Computed values

trigonal PbGe2O6 (10-11) [P-31m, no. 162] by r2SCAN -> E_surf 1.1 J m⁻²
tetragonal MnNbN (001) [P4/nmm, no. 129] by r2SCAN -> E_surf 1.3 J m⁻²
WRe3C2 [P-6m2], (10-13) surface by r2SCAN -> E_surf 3.9 J m⁻²
hexagonal Mn6PbSn (11-20) [P-6m2, no. 187] by r2SCAN -> E_surf 0.9 J m⁻²
tetragonal Tl2BaGeTe4 (100) [P-421c, no. 114] by r2SCAN -> E_surf 0.2 J m⁻²
orthorhombic SrNi5P3 (131) [Cmcm, no. 63], without spin polarization by r2SCAN -> E_surf 1.4 J m⁻²
LaMg2H7 [P41212], (001) surface by r2SCAN -> E_surf 0.7 J m⁻²
cubic Hf3N4 [I-43d], (110) surface by r2SCAN -> E_surf 2.4 J m⁻²
tetragonal Ba2As (101) [I4/mmm, no. 139] by r²SCAN+rVV10 -> E_surf 0.5 J m⁻²
cubic Mn3BSb (310) [Pm-3m, no. 221] by r2SCAN -> E_surf 1.3 J m⁻²
rhombohedral ZnSnSbAs (10-14) [R3m, no. 160] by r²SCAN+rVV10 -> E_surf 0.6 J m⁻²
MnAl5 [P-62m], (21-30) surface by r2SCAN -> E_surf 1.1 J m⁻²
orthorhombic Rb3Na2SiP3 (001) [Cmce, no. 64] by r2SCAN -> E_surf 0.1 J m⁻²
monoclinic LiSi2O3N (101) [Pc, no. 7] by r2SCAN (remark: may be polar) -> E_surf 1.5 J m⁻²
tetragonal Mn2FeS3 (105) [I4/mmm, no. 139] by r2SCAN (remark: may be polar) -> E_surf 0.9 J m⁻²
cubic Hf3Mn3C (111) [Fd-3m, no. 227] by r2SCAN -> E_surf 2.1 J m⁻²
monoclinic LiTlBr4 (110) [P21/c, no. 14] by r²SCAN+rVV10 -> E_surf 0.2 J m⁻²
cubic MgHfF6 (100) [Fm-3m, no. 225] by r2SCAN -> E_surf 0.4 J m⁻²
rhombohedral Fe8Al (12-32) [R-3, no. 148] by r2SCAN -> E_surf 2.4 J m⁻²
PaSc3Ir4Sb4 [P-43m], (310) surface by r2SCAN -> E_surf 1.4 J m⁻²
BeO [Fm-3m], (331) surface by r2SCAN (remark: may be polar) -> E_surf 2.1 J m⁻²
cubic NaCaAs (331) [F-43m, no. 216] by r2SCAN (remark: may be polar) -> E_surf 0.6 J m⁻²
cubic LiScSn (111) [F-43m, no. 216] by r2SCAN (remark: perhaps lowered by a distortion) -> E_surf 0.7 J m⁻²
monoclinic KSb (100) [P21/c, no. 14] by r2SCAN -> E_surf 0.1 J m⁻²